Simulation summary

Within binary-encounter-Bethe (BEB) theory on G0W0 levels//ωB97X-D3(BJ), gaseous MnBr2 (name: manganese dibromide) (remark: not checked against measurements) is found to have a total ionization cross section at an incident electron energy of 100 eV of 11.3 Å², a total ionization cross section at an incident electron energy of 200 eV of 8.83 Å², a total ionization cross section at an incident electron energy of 500 eV of 5.20 Å² and a total ionization cross section at an incident electron energy of 1000 eV of 3.17 Å².
gaseous MoO2Cl(OtBu) (name: (tert-butoxo)chlorodioxomolybdenum) was studied in binary-encounter-Bethe (BEB) theory on G0W0 levels//ωB97X-D3(BJ) (remark: not checked against measurements), where its total ionization cross section at an incident electron energy of 100 eV equals 22.8 Å², its total ionization cross section at an incident electron energy of 200 eV equals 18.7 Å², its total ionization cross section at an incident electron energy of 500 eV equals 11.2 Å² and its total ionization cross section at an incident electron energy of 1000 eV equals 6.87 Å².